First-principles data

## LaPrV2O6 (P4/mmm)
PBE results
length of lattice vector a: 3.884 Å
c lattice constant: 7.747 Å
volumetric mass density: 6.787 g cm⁻³
mean nearest-neighbor separation: 2.098 Å

## Ca3Cu7NiSn4 (P63mc)
PBE results
length of lattice vector a: 9.159 Å
c lattice constant: 7.681 Å

## CsK2ScV2O8 (P-3m1), [11-20] axis strained uniaxially by -3%
PBE results
length of lattice vector a: 5.863 Å
c lattice constant: 7.921 Å
volumetric mass density: 3.492 g cm⁻³
mean nearest-neighbor separation: 1.999 Å
minimum distance from Cs to its nearest neighbors: 3.203 Å
longest Cs bond length in the first coordination shell: 3.471 Å

## aphthitalite (K3NaS2O8)
r2SCAN results
length of lattice vector a: 5.662 Å
c lattice constant: 7.289 Å
volumetric mass density: 2.728 g cm⁻³
mean nearest-neighbor separation: 1.804 Å
experiment: a = 5.68, c = 7.33 Å (aphthitalite), density = 2.7 g/cm³ (glaserite (aphthitalite))

## Cs2Au2I3Cl3 (Fmm2), -3.6% uniaxial strain along [001]
PBE results
length of lattice vector a: 11.66 Å
cell parameter along the b axis: 12.28 Å
c lattice constant: 10.93 Å
volumetric mass density: 4.870 g cm⁻³
mean nearest-neighbor separation: 2.804 Å
minimum distance from Au to its nearest neighbors: 2.336 Å

## Ca2PbF6 (P-3m1)
PBE results
length of lattice vector a: 4.017 Å
c lattice constant: 9.840 Å
volumetric mass density: 4.846 g cm⁻³
mean nearest-neighbor separation: 2.387 Å

## TaInS2 (P-6m2), +0.5% uniaxial strain along [1-100]
PBEsol results
length of lattice vector a: 3.285 Å
c lattice constant: 8.700 Å
volumetric mass density: 7.372 g cm⁻³
mean nearest-neighbor separation: 2.537 Å
minimum distance from In to its nearest neighbors: 2.791 Å
longest In bond length in the first coordination shell: 2.791 Å

## Ta5TiC6 (C2/m)
r2SCAN results
length of lattice vector a: 16.33 Å
cell parameter along the b axis: 3.149 Å
c lattice constant: 5.444 Å
volumetric mass density: 12.89 g cm⁻³
mean nearest-neighbor separation: 2.212 Å
cell angle beta (conventional cell): 109.5 deg

## NbPF (Cmmm), -1.2% uniaxial strain along [010]
PBEsol results
length of lattice vector a: 7.684 Å
cell parameter along the b axis: 9.102 Å
c lattice constant: 2.716 Å
volumetric mass density: 4.997 g cm⁻³
mean nearest-neighbor separation: 2.263 Å
minimum distance from Nb to its nearest neighbors: 2.159 Å

## Mn2InCrO5 (P63/mmc)
PBE+U results
length of lattice vector a: 3.430 Å
c lattice constant: 23.16 Å

## In4C2Ge (R3m), at 4 GPa
rev-vdW-DF2 results
length of lattice vector a: 3.496 Å
c lattice constant: 38.45 Å
volumetric mass density: 6.806 g cm⁻³
mean nearest-neighbor separation: 2.400 Å
minimum distance from C to its nearest neighbors: 2.138 Å
longest C bond length in the first coordination shell: 2.362 Å

## WMoO6 (P4/mmm)
r2SCAN results
length of lattice vector a: 3.793 Å
c lattice constant: 7.587 Å
volumetric mass density: 5.717 g cm⁻³
mean nearest-neighbor separation: 1.896 Å